First-principles data

[r²SCAN+rVV10] BiSb4S8 in F-43m, no. 216: total magnetic moment per atom = 0.0 μB per atom
[r²SCAN+U+rVV10] Ni3Rb2O7 in P-1, no. 2: total magnetic moment per atom = 0.0 μB per atom
[r²SCAN+rVV10] AlNOF4 in Pmmn: total magnetic moment per atom = 0.0 μB per atom
[r²SCAN] Hg2SiSe4 in P-42m, no. 111: total magnetic moment per atom = 0.0 μB per atom
[r²SCAN] Zn4Pd3 in I4/mmm, no. 139: total magnetic moment per atom = 0.0 μB per atom
[r²SCAN+U] CoPbGeO4 in P2_1, no. 4 (remark: the magnetic order is undecided): total magnetic moment per atom = 0.0 μB per atom
[r²SCAN+rVV10] PbZr3 in Pm-3m, no. 221: total magnetic moment per atom = 0.0 μB per atom
[r²SCAN+D4] Zr3Te4Se2 in C2/m, no. 12: total magnetic moment per atom = 0.0 μB per atom
[HSE] Ti2HfO6 in P4_2/mnm, no. 136: total magnetic moment per atom = 0.0 μB per atom
[HSE] La2SrSe2S2 in I2_12_12_1, no. 24: total magnetic moment per atom = 0.0 μB per atom
[r²SCAN] HgAg2GeSeS3 in Cm, no. 8: total magnetic moment per atom = 0.0 μB per atom
[HSE06+D3] BeHgTe2 in I-42d, no. 122: total magnetic moment per atom = 0.0 μB per atom
[r²SCAN+rVV10] Bi4Cd in P2_1/c, no. 14: total magnetic moment per atom = 0.0 μB per atom
[r²SCAN] Ru3Ta5 in Im-3m, no. 229: total magnetic moment per atom = 0.0 μB per atom
[HSE] CaTa2O6 in P-31m: total magnetic moment per atom = 0.0 μB per atom
[r²SCAN+rVV10] Ga6LiSi in Imm2, no. 44: total magnetic moment per atom = 0.0 μB per atom
[optB86b-vdW] Pb5As2 in R-3m, no. 166: total magnetic moment per atom = 0.0 μB per atom
[r²SCAN+U] FeTlO3 in Pnma, no. 62: total magnetic moment per atom = 0.0 μB per atom
[r²SCAN] Pb3SrO in P4/nmm, no. 129: total magnetic moment per atom = 0.0 μB per atom
[r²SCAN+U] MnScAsO6 in P312: total magnetic moment per atom = 0.0 μB per atom
[r²SCAN+rVV10] Ca4SbBr5 in Cmmm, no. 65: total magnetic moment per atom = 0.0 μB per atom
[r²SCAN] Al3Zr3N in Fd-3m, no. 227: total magnetic moment per atom = 0.0 μB per atom
[r²SCAN+rVV10] In4Te2S in P2_12_12, no. 18: total magnetic moment per atom = 0.0 μB per atom
[r²SCAN+rVV10] BiPbAgSe3 in Imm2, no. 44: total magnetic moment per atom = 0.0 μB per atom
[r²SCAN] HgSiF6 in Fm-3m: total magnetic moment per atom = 0.0 μB per atom
[r²SCAN+rVV10] AgCuLi4Sb2 in I-42d, no. 122: total magnetic moment per atom = 0.0 μB per atom
[GGA-PBEsol] WTiAs2 in P-6m2, no. 187: total magnetic moment per atom = 0.0 μB per atom
[GGA-PBEsol] Al6Zn8Cu3Sc2 in R-3m, no. 166: total magnetic moment per atom = 0.0 μB per atom
[r²SCAN+rVV10] Ba3Al3Ge2Si in P-62m: total magnetic moment per atom = 0.0 μB per atom
[HSE] Ba2MgB6O12 in R-3: total magnetic moment per atom = 0.0 μB per atom
[r²SCAN+U] Cu5Rb3O4 in P2_1/c, no. 14: total magnetic moment per atom = 0.0 μB per atom
[rev-vdW-DF2] AlSi7P2 in P-3m1, no. 164: total magnetic moment per atom = 0.0 μB per atom